## Cd$_{2}$Ga$_{2}$O$_{5}$ (R3m)
DFT (PBEsol) results
formation energy: -1.43 eV per atom

## AgAuZnGeTe4 (P2), 2 + 2 superlattice
PET-OMat-S (machine-learned potential) results
formation energy: -0.18 eV per atom

## VFe$_{2}$Pt$_{2}$ (C2/m)
MACE-MPA-0 (machine-learned potential) results
formation energy: -0.30 eV per atom

## VWC$_{2}$ (Imm2)
r²SCAN-L results
remark: doubtful: it includes the strain energy of another functional's geometry
formation energy: -0.19 eV per atom

## Sc4CoZnGa2 (R-3m)
DFT (PBEsol) results
formation energy: -0.52 eV per atom

## NiPtAl$_{4}$ (Pmmn), 2/2 superlattice
MACE-MPA-0 (machine-learned potential) results
formation energy: -0.67 eV per atom

## Li2Lu2Pd2SiGe (P3m1), 3 + 3 superlattice
DFT (PBEsol) results
formation energy: -0.74 eV per atom

## β-TiCu$_{3}$
AM05 results
remark: doubtful: it includes the strain energy of another functional's geometry
formation energy: -0.09 eV per atom

## 3R-niobium disulphide
r²SCAN+rVV10 results
formation energy: -1.29 eV per atom
expt.: NbS2 (phase not stated): formation enthalpy = -356 kJ/mol, or -1.23 eV/atom (298.15 K)

## VRh (Cmmm)
PET-OMat-S (machine-learned potential) results
formation energy: -0.37 eV per atom

## Sr$_{2}$LiCuP$_{2}$ (Pmm2), 1/1 superlattice
hybrid DFT (HSE06) results
formation energy: -0.95 eV per atom

## Hf$_{2}$SiGeO$_{8}$ (I$\bar{4}$m2), 1/1 superlattice
DFT (r2SCAN) results
formation energy: -3.20 eV per atom